Calculated properties

- Y5BS4 in I4/m: DFT-r2SCAN permittivity at 633 nm (ε1) -0.58, permittivity at 633 nm (ε2) 7.3
- TaNb14Pt in Cmmm, no. 65: DFT-r2SCAN permittivity at 633 nm (ε1) -9.9, permittivity at 633 nm (ε2) 24
- Cu4Au3 in I4/mmm: DFT-r2SCAN permittivity at 633 nm (ε1) -12, permittivity at 633 nm (ε2) 7.7
- Sc2Zn3Ga3 in Pmmm: DFT-r2SCAN permittivity at 633 nm (ε1) 3.4, permittivity at 633 nm (ε2) 29
- SrAuSn in C2/m, no. 12: DFT-r2SCAN permittivity at 633 nm (ε1) 4.9, permittivity at 633 nm (ε2) 19
- Y2Pd3AuGa4 in P-4m2, no. 115: DFT-r2SCAN permittivity at 633 nm (ε1) -11, permittivity at 633 nm (ε2) 10
- Sc2Rh12Si7 in P-3, no. 147: DFT-r2SCAN permittivity at 633 nm (ε1) -2.0, permittivity at 633 nm (ε2) 25
- Ca3TiNb3N8 in R-3m, no. 166: DFT-r2SCAN permittivity at 633 nm (ε1) 11, permittivity at 633 nm (ε2) 3.4